formula; system; method; remark; EB(Hf 4f7/2) (adsorbate-free surface E_vac = 0, calibrated to one experimental line) [eV]
hydroxylated m-HfO₂(-111) slab with 2.3 singly coordinated and 2.3 bridge-bonded OH groups per nm² of surface; "Hf atom (in Cl2Hf; bonded to 2 Cl, and to 2 O of the surface) of the adsorbed product of the step O-H* + O-HfCl3* → (O)2HfCl2* + HCl (earlier: HfCl4 binds at O-H and loses Cl as HCl), coverage 0.76 per nm²"; r2SCAN ΔSCF on r2SCAN+rVV10 geometries; "its lab check passed, but had no case like this; its calibration, in a metal, may not carry over; the product may have lower forms; less sure for a transition metal in a compound"; 21.74